The (110) surface of SnSiO4 (space group C2221) (5.1 Å film) was studied in HSE06@PBE, where its electron affinity (EA) equals 5.04 eV.

Within MS2, the (11-20) face of Al1 B1 N1 P1 (space group P3m1, No. 156) (thickness t = 6.3 Å) is found to have an electron affinity (EA) of 3.16 eV.

Within PBEsol, the (100) face of anatase hafnium oxide (space group I4_1/amd, No. 141) (thickness t = 6.0 Å) is found to have an electron affinity (EA) of 2.55 eV. Experimentally, HfO2 (phase not stated) has an electron affinity of 2.7 eV.

The (110) face of ordered SrSe0.5S0.5 (space group P4/mmm, No. 123) (thickness t = 9.3 Å) was studied in r²SCAN, where its electron affinity (EA) equals 1.84 eV.

Within SCAN, a sheet of WMoS2Se2 (space group Cm) (2 layers) (remark: doubtful) is found to have an electron affinity (EA) of 3.68 eV.

Within PBEsol, the (010) face of O5 Ta1 V1 (space group P2_1/m, No. 11) (thickness t = 7.4 Å) is found to have an electron affinity (EA) of 4.97 eV.

Within PBE+rVV10L, an ultrathin sheet of 3R-zirconium dichloride (space group R3m, No. 160) (5-layer stack) (remark: doubtful) is found to have an electron affinity (EA) of 3.15 eV.

The (100) face of ordered InP0.4Sb0.6 (space group Imm2, No. 44) (thickness t = 6.6 Å) was studied in HSE03, where its electron affinity (EA) equals 4.36 eV.

A sheet of As2Se3 (space group C2/m) (2 layers) was studied in PBE+D3(BJ), where its electron affinity (EA) equals 4.39 eV.

An ultrathin sheet of In1 Sb1 Te3 (space group R3m, No. 160) (2-layer stack) was studied in optB88-vdW (remark: doubtful), where its electron affinity (EA) equals 3.80 eV.

A (0001)-oriented slab of cadmium metastannate (film thickness ~15 Å, plane indexed on the ordered lattice) was studied in HSE06@PBE, where its electron affinity (EA) equals 4.41 eV.

An ultrathin sheet of boron nitride (space group P-6m2, No. 187) (1 ML) was studied in vdW-DF-cx, where its electron affinity (EA) equals 1.46 eV. In experiments on BN (cubic, F-43m), the electron affinity is -0.3 eV.

The (001) surface of LuN (space group Fm-3m) (9.4 Å film) was studied in PBEsol, where its electron affinity (EA) equals 3.18 eV.

Within HSE06, a sheet of Hf2Zr2Se3S5 is found to have an electron affinity (EA) of 5.01 eV.

Within PBE, the (110) face of chalcopyrite silver gallium sulfide (thickness t = 8.2 Å) is found to have an electron affinity (EA) of 4.32 eV.

Within PBE, the (010) surface of Cd2ZnSeTe2 (space group Imm2) (6.5 Å film) is found to have an electron affinity (EA) of 3.78 eV.

An ultrathin sheet of Cl1 P1 Zr1 (space group P3m1, No. 156) (3-layer stack) was studied in WC (remark: doubtful), where its electron affinity (EA) equals 3.80 eV.

Within LAK, an ultrathin sheet of Pt2 S2 Se4 Sn1 is found to have an electron affinity (EA) of 4.31 eV.

Within r²SCAN, the (001) face of cubic scandium nitride (thickness t = 9.0 Å) is found to have an electron affinity (EA) of 3.23 eV.

Within rVV10, a (101) film of RbInTe2 (about 8 Å thick) is found to have an electron affinity (EA) of 3.37 eV.

The (110) surface of zinc-blende GaN (space group F-43m) (6.3 Å film) was studied in PBEsol+D3(BJ), where its electron affinity (EA) equals 3.89 eV. As measured, GaN (P63mc) has an electron affinity of 4.11 eV (n-type).

Within HSE06+D3(BJ), the (11-20) face of ordered Zn0.5Hg0.5S0.5Te0.5 (space group P3m1, No. 156) (thickness t = 8.6 Å) is found to have an electron affinity (EA) of 4.06 eV.

An ultrathin sheet of gallium germanium telluride (space group R-3m, No. 166) (1 ML) was studied in LDA, where its electron affinity (EA) equals 4.05 eV.

The (001) surface of AlN (space group Fm-3m) (6.1 Å film) was studied in r²SCAN, where its electron affinity (EA) equals 1.26 eV. Measurements on AlN (wurtzite, P63mc) find an electron affinity of 1.9 eV (298 K).